DFT results

crystal & system & theory & remark & result \\
\hline
H/Si(100)-(2×1) (1 ML, one H per dimer atom) & Cl atom (in ClOS; bonded to S) of reacted SOCl2 (split into ClOS (on Si) and Cl (on Si)), coverage 0.85 per nm² & r2SCAN+rVV10 & other products may be lower & bond distance R(Cl–S) 2.05 angstrom; height along the surface normal, measured from the adsorbate-free slab's topmost heavy atom 2.9 angstrom \\
gaseous thionyl chloride (SOCl2) & Cl atom (bonded to S; one of 2 alike), isolated molecule & r2SCAN+rVV10 & - & bond distance R(Cl–S) 2.09 angstrom \\